Simulation summary

formula & system & functional & remark & result \\
\hline
one F atom on defective freestanding ML 1H-WSe2 (single Se vacancy in the top plane) & as landed from underneath & rev-vdW-DF2 on r²SCAN+rVV10 geometries & - & total spin magnetic moment 1 μB \\
C on As's site with added H near the interface of Al2O3 on As-terminated In0.5Ga0.5As(001) & 3.8 Å into the In0.5Ga0.5As from interface 1, the upper As-terminated (001) face of In0.5Ga0.5As against Al2O3 & HSE06 hybrid DFT & one site in one model & net spin magnetic moment in charge state 0 0.00 μB \\
Ti on W's site in free-standing monolayer WS2 (2H) under 2% biaxial tension & - & HSE06 hybrid DFT & may be a broken-symmetry spin state; such sites, shapes and spins missed their lab check & total spin magnetisation (q = 0) 0.0 μB \\
a Si dangling bond (backed by three N) with As in place of the Si near the interface of Si3N4 on the polar faces of GaN & 5.1 Å into the amorphous Si3N4 from interface 2, the N face, (000-1), of GaN against Si3N4 & HSE06 hybrid DFT & one site in one model & net spin magnetic moment in charge state 0 0.00 μB; shortest bond distance from the As atom, to a neighbouring N, charge state 0 1.808 Å; atomic charge of As in the intrinsic atomic orbital basis, charge state 0 0.99 e \\